{"formula": "ScGeTe", "sg": "P4/nmm, no. 129", "xc": "DFT (r2SCAN)", "remark": "doubtful: it includes the strain energy of another functional's geometry", "ΔEf [eV per atom]": -0.9}
{"formula": "MgCd₂O₃", "sg": "Cc, no. 9", "xc": "DFT (LDA)", "remark": "doubtful: it includes the strain energy of another functional's geometry", "ΔEf [eV per atom]": -1.8}
{"formula": "Al3BP4", "sg": "Pmm2", "xc": "DFT-PBEsol", "ΔEf [eV per atom]": -0.4}
{"formula": "ordered Zr₂BTe₀.₅Se₀.₅", "sg": "P-6m2, no. 187", "xc": "DFT (r2SCAN)", "ΔEf [eV per atom]": -1.1}
{"formula": "TaNb2C", "sg": "P63/mmc", "xc": "OFR2", "remark": "doubtful: it includes the strain energy of another functional's geometry", "ΔEf [eV per atom]": -0.3}
{"formula": "Ti2V2CN", "sg": "Imm2", "xc": "SG4", "ΔEf [eV per atom]": -0.9}
{"formula": "In2Ge2O7", "sg": "Fd-3m", "xc": "r2SCAN+D3(BJ)", "ΔEf [eV per atom]": -1.9}
{"formula": "Ga2AlAs3", "sg": "Pmm2", "xc": "DFT (LDA)", "remark": "doubtful: it includes the strain energy of another functional's geometry", "ΔEf [eV per atom]": -0.4}
{"formula": "ordered La₃Al₁.₅Ga₀.₅Ge", "sg": "C2, no. 5", "xc": "PET-MAD-S 1.6 (machine-learned potential)", "ΔEf [eV per atom]": -0.7}
{"formula": "Ti₄WRu₃", "sg": "I4/mmm, no. 139", "xc": "SevenNet-l3i5 (machine-learned potential)", "ΔEf [eV per atom]": -0.6}
{"formula": "Hf₄Si₂AsPTe₄", "sg": "I-42m, no. 121", "xc": "r2SCAN+D3(BJ)", "ΔEf [eV per atom]": -0.9}
{"formula": "MgSc₂C", "sg": "R-3m, no. 166", "xc": "optB86b-vdW", "ΔEf [eV per atom]": -0.4}